Simulation summary

Within r2SCAN with a full core hole, an O atom (neighbours Ga at 1.86 Å (which has 4 O), In at 2.25 Å (6 O), In at 2.32 Å (6 O)) in amorphous InGaZnO$_4$ generated with a cooling rate of 270 K/ps (quenched configuration 5, free of defects, after an energy-lowering rearrangement, broadening width 1 eV, measured ZnO peak used as the energy calibration standard) (remark: not checked against measurements; a learned potential made the glass) is found to have an O K-edge XANES peak height (absolute cross section, peak 1 of 3) of 1.33 Mb, an O K-edge absorption cross section at the 2nd of 3 peaks of 0.77 Mb and a peak absorption cross section σ$_{peak}$ at the oxygen K edge (3rd peak out of 3) of 0.64 Mb.
Within LAK with a full core hole on r2SCAN geometries, an O atom (neighbours Ga at 1.87 Å (which has 4 O), Ga at 1.99 Å (5 O), In at 2.06 Å (4 O); 3.91 Å from the defect) at an O vacancy (charge 0; the missing O was bonded to 3 Ga; nearest metals Ga at 1.4 Å, Ga at 1.9 Å, Ga at 2.3 Å, In at 3.4 Å and Ga at 3.7 Å) in amorphous In-Ga oxide (In:Ga = 1:1) (1 eV broadening, energy scale calibrated to ZnO's measured peak) (remark: not checked against measurements; a learned potential made the glass) is found to have an O K-edge XANES peak height (absolute cross section, peak 1 of 5) of 1.01 Mb, an O K-edge absorption cross section at the 2nd of 5 peaks of 0.71 Mb, a peak absorption cross section σ$_{peak}$ at the oxygen K edge (3rd peak out of 5) of 0.65 Mb, a maximum cross-section of the 4th of 5 peaks in the O K-edge absorption spectrum of 0.74 Mb and a maximum cross-section of the 5th of 5 peaks in the O K-edge absorption spectrum of 0.50 Mb.
Within LAK with a full core hole on r2SCAN geometries, an O atom (neighbours Ga at 1.88 Å (which has 5 O), Ga at 1.89 Å (4 O), In at 2.09 Å (6 O), Zn at 2.27 Å (5 O)) in amorphous phase of In-Ga-Zn-O with 2:3:1 cation stoichiometry (non-defective cell, melt-quench realization 8, spectrum broadened by 1 eV, photon energies calibrated using the experimental ZnO peak) (remark: not checked against measurements; a learned potential made the glass) is found to have an O K-edge XANES peak height (absolute cross section, peak 1 of 3) of 0.99 Mb, an O K-edge absorption cross section at the 2nd of 3 peaks of 0.95 Mb and a peak absorption cross section σ$_{peak}$ at the oxygen K edge (3rd peak out of 3) of 0.42 Mb.
The mean spectrum of 8 random O atoms in amorphous phase of In-Ga-Zn-O with 3:2:1 cation stoichiometry (non-defective cell, melt-quench realization 3, spectrum broadened by 1 eV, photon energies calibrated using the experimental ZnO peak) was studied in r2SCAN with half a core hole (remark: not checked against measurements; a learned potential made the glass), where its O K-edge XANES peak height (absolute cross section, peak 1 of 2) equals 0.89 Mb and its O K-edge absorption cross section at the 2nd of 2 peaks equals 0.96 Mb.
Within r2SCAN with half a core hole, an O atom (neighbours Ga at 1.88 Å (which has 4 O), Ga at 1.89 Å (4 O), Ga at 1.91 Å (4 O)) in amorphous Ga-Zn oxide (Ga:Zn = 5:1) (defect-free, quenched sample 5, 1 eV broadening, energy scale calibrated to ZnO's measured peak) (remark: not checked against measurements; a learned potential made the glass) is found to have an O K-edge XANES peak height (absolute cross section, peak 1 of 3) of 1.46 Mb, an O K-edge absorption cross section at the 2nd of 3 peaks of 1.23 Mb and a peak absorption cross section σ$_{peak}$ at the oxygen K edge (3rd peak out of 3) of 0.40 Mb.
An O atom (neighbours Zn at 1.99 Å (which has 4 O), In at 2.17 Å (6 O), In at 2.22 Å (5 O), In at 2.23 Å (6 O)) in amorphous InZnO_x (In/Zn = 5/1) (non-defective cell, melt-quench realization 3, spectrum broadened by 1 eV, photon energies calibrated using the experimental ZnO peak) was studied in r2SCAN with a full core hole (remark: not checked against measurements; a learned potential made the glass), where its O K-edge XANES peak height (absolute cross section, peak 1 of 3) equals 1.02 Mb, its O K-edge absorption cross section at the 2nd of 3 peaks equals 0.72 Mb and its peak absorption cross section σ$_{peak}$ at the oxygen K edge (3rd peak out of 3) equals 0.76 Mb.
An O atom (of a hydroxyl; neighbours In at 2.19 Å (which has 6 O), In at 2.23 Å (6 O), In at 2.40 Å (5 O); H at 0.980 Å; 0.98 Å from the defect) at interstitial H (charge +1; as a hydroxyl; nearest metals In at 2.6 Å, In at 2.6 Å, In at 2.9 Å, In at 3.2 Å and Ga at 3.4 Å) in amorphous InGaO_x (In/Ga = 2/1) (broadening width 1 eV, energies corrected to reproduce the experimental peak in ZnO) was studied in r2SCAN with half a core hole (remark: not checked against measurements; a learned potential made the glass), where its O K-edge XANES peak height (absolute cross section, peak 1 of 3) equals 0.77 Mb, its O K-edge absorption cross section at the 2nd of 3 peaks equals 1.47 Mb and its peak absorption cross section σ$_{peak}$ at the oxygen K edge (3rd peak out of 3) equals 0.42 Mb.